{"formula": "amorphous SiO2 with 4.1 OH per 100 Å² of surface", "case": "reaction O-H* + HfCp(NMe2)3 → O-Hf(C5H5)(NMe2)2* + HNMe2 (HfCp(NMe2)3 = (cyclopentadienyl)tris(dimethylamido)hafnium) at a full inhibitor layer of pivalic acid (bound by tBuCOOH + OH* → C5H9O2* + H2O; 2.8 per nm²), less one molecule per cell,, 1.45 nm² surface unit cell, gas-phase pressure of 10 Pa", "xc": "transition-state theory on optB88-vdW//r2SCAN+rVV10", "remark": "not checked against measurements; an unconfirmed saddle; one patch of a glass that a learned potential made; the separated products may be too high; the slab has a lower form; with estimated vibrations", "base-10 logarithm of the per-site net rate in s⁻¹ at 150 °C, assuming no competing reactions": 0.5, "base-10 logarithm of the per-site net rate in s⁻¹ at 250 °C, assuming no competing reactions": -0.1, "base-10 logarithm of the per-site net rate in s⁻¹ at 350 °C, assuming no competing reactions": -0.9}